Simulation summary

1. Na2InRhSe4 in P2/m: r2SCAN meta-GGA mean atomic volume 22.2 Å³/atom
2. B27-BTi(110) surface, d_slab = 8.1 Å: r2SCAN+rVV10 vacuum work function 3.93 eV
3. Ga4MgV2 in I4/mmm, tetragonal, Mo-for-vanadium substitution (Mo_V), substitution level 1/8: r2SCAN meta-GGA (remark: doubtful) spin polarization around the Fermi energy 2.13 %, net spin magnetic moment per cell 1.037 μB, highest spin moment of any atom 1.992 μB
4. BeBr4Cu2 in I-42m, tetragonal: PET-MAD-S 1.6 (machine-learned potential) Hill-averaged shear modulus G_H 11.67 GPa, E_VRH 30.77 GPa, elastic stiffness c11 37.15 GPa, elastic stiffness c12 16.97 GPa, elastic stiffness c13 28.03 GPa, elastic stiffness c33 44.77 GPa
5. O3Sn2, Bi-for-Sn substitution (Bi_Sn) (6-fold site) in a sheet, substitution level 1/12: r2SCAN meta-GGA (remark: doubtful) CBM depth below vacuum 5.59 eV
6. MoO6W in P4mm, tetragonal: r2SCAN meta-GGA ρ_calc 5.544 g/cm^3, mean nearest-neighbour distance 1.811 Å, lattice parameter along the a axis 5.296 Å, c-axis lattice parameter 4.013 Å, average nearest-neighbor distance around W (CN = 6) 1.936 Å, average nearest-neighbor distance around Mo (CN = 6) 1.931 Å
7. MgHfZrAg in P4mm: MACE-MPA-0 (machine-learned potential) compression modulus 74 GPa
8. InMgSr3(010) surface in Cmcm, orthorhombic, d_slab = 11.0 Å: HSE06 hybrid DFT N(E) within ~0.2 eV of E_F 0.633 states/eV per atom
9. GaPd8Te2(100) surface in P-1, triclinic, d_slab = 8.1 Å: rev-vdW-DF2 N(E) within ~0.2 eV of E_F 0.582 states/eV per atom
10. MgO5Si2 in Cmcm, orthorhombic: GGA-PBEsol conduction-band effective mass 0.46 m_0
11. Ag6Al4Y in P-6m2, hexagonal, Zn-for-Ag substitution (Zn_Ag) (4-fold site), substitution level 1/18: r2SCAN meta-GGA N(E) within ~0.4 eV of E_F 0.290 states/eV per atom
12. Al2NP(110) surface in Pmc21, orthorhombic, d_slab = 12.0 Å: HLE17 CBM depth below vacuum 4.25 eV